formula & space group & system & theory & magnetic moment of Cd (in the lowest state) [μB] & relaxation volume (in the lowest state) [Å³] & shortest Cd-Si distance (in the lowest state) [Å] & shortest Cd-Ti distance (in the lowest state) [Å] \\
\hline
TiSi$_{2}$ (titanium disilicide) & Cmcm & Cd$_\text{i}$ migration, axes a < c < b & r2SCAN meta-GGA & 0 & 28.3 & 2.50 & 2.75 \\